Simulation summary

Within RPBE at r²SCAN's lattice, v_Si-P_C in 4H-CSi (4H polytype, charge state -3, C_3v symmetry) is found to have an interatomic distance d_P–Si from the defect P, averaged over 3 adjacent Si atoms of 2.213 Å.